Calculated properties

We ran DFT-r2SCAN on HfZrTiNi3PdAs4 [Pm] and found that its mean Bader charge on hafnium atoms is 1.72 e, its mean Bader charge on zirconium atoms is 1.58 e, its mean Bader charge on titanium atoms is 1.43 e, its mean Bader charge on nickel atoms is -0.17 e, its mean Bader charge on palladium atoms is -0.49 e and its mean Bader charge on arsenic atoms is -0.93 e. We ran DFT-r2SCAN on marcasite cobalt disulfide and found that its mean Bader charge on cobalt atoms is 0.74 e and its mean Bader charge on sulfur atoms is -0.37 e. When Ni2TiZr2 [Immm, No. 71] is calculated with DFT-r2SCAN, the mean Bader charge on zirconium atoms is 1.25 e, the mean Bader charge on titanium atoms is 0.78 e and the mean Bader charge on nickel atoms is -1.64 e. We ran DFT-r2SCAN on RhCa2Ge2 [C2/m, No. 12] and found that its mean Bader charge on calcium atoms is 1.36 e, its mean Bader charge on rhodium atoms is -0.96 e and its mean Bader charge on germanium atoms is -0.88 e. When SnPt5Pd6 [Cmmm, No. 65] is calculated with DFT-r2SCAN, the mean Bader charge on palladium atoms is 0.02 e, the mean Bader charge on platinum atoms is -0.24 e and the mean Bader charge on tin atoms is 1.08 e. We ran DFT-r2SCAN on Ga2Rh4FeMn [P4/mmm, No. 123] and found that its mean Bader charge on manganese atoms is 0.86 e, its mean Bader charge on iron atoms is 0.76 e, its mean Bader charge on rhodium atoms is -0.68 e and its mean Bader charge on gallium atoms is 0.56 e. When Al5Co4Ti [P4/mmm, No. 123] is calculated with DFT-r2SCAN, the mean Bader charge on titanium atoms is 0.74 e, the mean Bader charge on cobalt atoms is -2.13 e and the mean Bader charge on aluminum atoms is 1.56 e. When MnY2Si2 [C2/m, No. 12] is calculated with DFT-r2SCAN, the mean Bader charge on yttrium atoms is 1.54 e, the mean Bader charge on manganese atoms is 0.03 e and the mean Bader charge on silicon atoms is -1.56 e. When Ir3Zn [I4/mmm] is calculated with DFT-r2SCAN, the mean Bader charge on iridium atoms is -0.23 e and the mean Bader charge on zinc atoms is 0.68 e. We ran r2SCAN+U+rVV10 on VTl2Br5Cl [I4mm, No. 107] and found that its mean Bader charge on thallium atoms is 0.75 e, its mean Bader charge on vanadium atoms is 1.78 e, its mean Bader charge on bromine atoms is -0.55 e and its mean Bader charge on chlorine atoms is -0.56 e. We ran r2SCAN+rVV10 on C14H14BrF3O2 [P-1, No. 2] and found that its mean Bader charge on carbon atoms is 0.23 e, its mean Bader charge on hydrogen atoms is 0.09 e, its mean Bader charge on oxygen atoms is -1.15 e, its mean Bader charge on bromine atoms is -0.11 e and its mean Bader charge on fluorine atoms is -0.68 e. When scandium tellurite [Pnma, No. 62] is calculated with DFT-r2SCAN, the mean Bader charge on scandium atoms is 2.15 e, the mean Bader charge on tellurium atoms is 2.42 e and the mean Bader charge on oxygen atoms is -1.29 e.